Calculated properties

La3InGe2 (Immm) by DFT-r2SCAN => mean Bader effective charge QB of La 1.34 e, mean Bader effective charge QB of In -0.66 e, mean Bader effective charge QB of Ge -1.68 e
Cr2AlScO6 (R3, No. 146) by r²SCAN+U shifted to the HSE06 gap => n(0) 2.06, high-frequency dielectric constant 4.25, refractive index at a wavelength of 589 nm 2.11, Δn (long-wavelength limit) 0.012, Δn at 589 nm 0.011, νd 31
AuRh2Hf (P4/mmm, No. 123) by DFT-r2SCAN => Hf 5d orbital occupancy per atom 2.9, Hf 5d-band center vs. EF (occupied states) -3.10 eV, Rh 4d orbital occupancy per atom 8.4, Rh 4d-band center vs. EF (occupied states) -2.32 eV, Au 5d orbital occupancy per atom 9.5, Au 5d-band center vs. EF (occupied states) -5.21 eV
rutile MnF2 by r²SCAN+U => electron density-of-states effective mass 0.53 mₑ, conduction band effective density of states Nc at 300 K 9.6e+18 per cm³, gap to the next-higher conduction band in the same spin channel 1.59 eV, hole eff. mass 4.2 mₑ, m*_DOS,h 15 mₑ, Nv at 300 K 1.5e+21 per cm³
Sn3Co3Li4Sb2O16 (Cm, No. 8) by r²SCAN+U => theoretical direct gap Eg^dir 1.25 eV, theoretical band gap with SOC 1.23 eV
CoCa2O4 (Immm, No. 71) by DFT-HSE06 => theoretical direct gap Eg^dir 0.96 eV
InAu3Ba (Cmcm, No. 63) by DFT-r2SCAN => absorptive part of the interband relative permittivity at 0.5 eV 77, absorptive part of the interband relative permittivity at 0.75 eV 57, absorptive part of the interband relative permittivity at 1 eV 44, absorptive part of the interband relative permittivity at 1.25 eV 28, absorptive part of the interband relative permittivity at 1.5 eV 25, absorptive part of the interband relative permittivity at 2 eV 17
AsSeCl (P3m1, No. 156) by r²SCAN+rVV10 => electron density-of-states effective mass 0.37 mₑ, conduction band effective density of states Nc at 300 K 5.6e+18 per cm³, CB1–CB2 separation 0.75 eV, hole eff. mass 0.94 mₑ, m*_DOS,h 2.6 mₑ, Nv at 300 K 1e+20 per cm³